{"compound": "bare α-Al2O3(0001)", "system": "surface Al atom (bonded to 3 O, and to Cl of the adsorbate; 0.6 Å above the adsorbate-free surface's top heavy atom) beside reacted HCl (split into Cl (on Al) and H (on O)), coverage 0.73 per nm²", "method": "PBEsol ΔSCF on r2SCAN+rVV10 geometries", "remark": "its lab check passed, but had no case like this; its calibration, in a metal, may not carry over; other products may be lower", "core-level Al 2p3/2 binding energy (from the vacuum level of the adsorbate-free surface, calibrated to one measured line) [eV]": 78.57}
{"compound": "clean AlN(101̄0)", "system": "surface Al atom (bonded to 3 N, and to F of the adsorbate; 0.1 Å above the adsorbate-free surface's top heavy atom; one of 2 alike) beside reacted NF3 (split into N (on N) and 3 × F (on Al)), adsorption density 1.08 nm⁻²", "method": "PBEsol ΔSCF on r2SCAN+rVV10 geometries", "remark": "its lab check passed, but had no case like this; its calibration, in a metal, may not carry over; other products may be lower", "core-level Al 2p3/2 binding energy (from the vacuum level of the adsorbate-free surface, calibrated to one measured line) [eV]": 78.08}
{"compound": "clean RuAl(110)", "system": "surface Al atom (bonded to 6 Ru and 4 Al, and to Cl of the adsorbate; level with the adsorbate-free surface's top heavy atom) beside reacted AlMeCl2 (split into CH3AlCl (on Ru) and Cl (on Al and Ru)), adsorption density 1.00 nm⁻²", "method": "RPBE ΔSCF on r2SCAN+rVV10 geometries", "remark": "its lab check passed, but had no case like this; its calibration, in a metal, may not carry over; other products may be lower", "core-level Al 2p3/2 binding energy (from the Fermi level, calibrated to one measured line) [eV]": 72.49}
{"compound": "β-Si₃N₄(0001) termination carrying 6.0 NH₂ + 6.0 NH per nm²", "system": "Al atom (in AlCl2; bonded to 2 Cl, and to 3 N of the surface) of the adsorbed product of the step N-H* + AlCl3 → N-AlCl2* + HCl, adsorption density 0.67 nm⁻²", "method": "HSE06 ΔSCF on r2SCAN+rVV10 geometries", "remark": "its lab check passed, but had no case like this; its calibration, in a metal, may not carry over; the product may have lower forms", "core-level Al 2p3/2 binding energy (from the vacuum level of the adsorbate-free surface, calibrated to one measured line) [eV]": 78.35}
{"compound": "dried amorphous SiO2, with strained, exposed Si and 1.4 free OH per nm²", "system": "Al atom (bonded to 3 Cl, and to O of the surface) of intact adsorbed AlCl3, coverage 0.69 per nm²", "method": "r2SCAN ΔSCF on r2SCAN+rVV10 geometries", "remark": "its lab check passed, but had no case like this; one small patch, and a learned potential made the glass; the surface is metastable, as it has a lower form; its calibration, in a metal, may not carry over; at best metastable, as a reacted form is lower", "core-level Al 2p3/2 binding energy (from the vacuum level of the adsorbate-free surface, calibrated to one measured line) [eV]": 80.85}
{"compound": "clean NiAl(110)", "system": "surface Al atom (bonded to 6 Ni and 4 Al, and to O of the adsorbate; 0.1 Å above the adsorbate-free surface's top heavy atom; one of 4 alike) beside reacted O2 (split into 2 × O (on Al and Ni)), adsorption density 1.08 nm⁻²", "method": "r2SCAN ΔSCF on r2SCAN+rVV10 geometries", "remark": "its lab check passed, but had no case like this; its calibration, in a metal, may not carry over; other products may be lower", "core-level Al 2p3/2 binding energy (from the Fermi level, calibrated to one measured line) [eV]": 72.71}
{"compound": "clean Al(111)", "system": "surface Al atom (bonded to 8 Al, and to O of the adsorbate; 0.3 Å above the adsorbate-free surface's top heavy atom; one of 2 alike) beside intact adsorbed acetic acid, adsorption density 0.91 nm⁻²", "method": "r2SCAN ΔSCF on r2SCAN+rVV10 geometries", "remark": "its lab check passed, but had no case like this", "core-level Al 2p3/2 binding energy (from the Fermi level, calibrated to one measured line) [eV]": 72.89, "core-level Al 2p3/2 binding-energy shift (relative to the substrate's own line) [eV]": 0.24, "initial-state part of the Al 2p3/2 shift (relative to the substrate's own line) [eV]": 0.07, "final-state (screening) part of the Al 2p3/2 shift (relative to the substrate's own line) [eV]": 0.17}
{"compound": "clean Cu(111)", "system": "Al atom (bonded to 3 C, and to 3 Cu of the surface) of intact adsorbed AlMe3, adsorption density 1.14 nm⁻²", "method": "PBEsol ΔSCF on r2SCAN+rVV10 geometries", "remark": "its lab check passed, but had no case like this; its calibration, in a metal, may not carry over", "core-level Al 2p3/2 binding energy (from the Fermi level, calibrated to one measured line) [eV]": 72.27}